Simulation summary

Within r2SCAN+rVV10, a surface N atom (bonded to 2 Si, and to Hf of the adsorbate; 1.4 Å below the adsorbate-free surface's top heavy atom) beside the adsorbed product of the step Hf-N-H* + WF6 → Hf-N-WF5* + HF (earlier: HfCl4 binds at N-H and loses Cl as HCl, then NH3 replaces the grafted group's Cl with NH2, releasing HCl (three times)) on β-Si₃N₄(0001) (6.0 NH₂/nm², 6.0 NH/nm²) (adsorbed at an areal density of 0.67/nm²) (remark: the product may have lower forms) is found to have a d_min(N–Si) of 1.70 angstrom, a d_max(N–Si) of 1.72 angstrom and a d(N–Hf_ads) of 2.17 angstrom.